Calculated properties

formula; symmetry; system; functional; remark; result
BeCd₃S₂Se₂; R3m; +0.5% biaxial strain in the (10-10) plane; DFT-r2SCAN; -; calculated minimum direct band gap 1.288 eV
CdO₆SnTe; P312; on the lattice of CdGeTeO6; BEEF-vdW; without LO-TO splitting; maximum zone-center phonon frequency (no LO-TO splitting) 687 cm^-1